r2SCAN+rVV10 run on CsVN2 (Fd-3m) finished: bulk modulus K = 119 GPa
r2SCAN meta-GGA run on Pt8ReO4(PO4)(SO4)6 (P-4) finished: formation enthalpy = -1.07 eV atom⁻¹
r2SCAN meta-GGA run on Al5MnNb2 (P4/nmm) finished: mass density = 4.94 g/cm³, signed distance to the hull of all other phases (positive above) = 39 meV per atom, atomization energy per atom = 4.64 eV atom⁻¹, density of states at the Fermi level = 0.35 per eV per atom
r2SCAN meta-GGA run on Sr2Co2ScN3 (C2/m) finished: maximum local magnetic moment = 1.73 μ_B, μ0M = 0.00 T, absolute spin polarisation at the Fermi level = 0.00 %, ferromagnetic stabilization energy relative to the lowest competing magnetic order = -254.5 meV per magnetic atom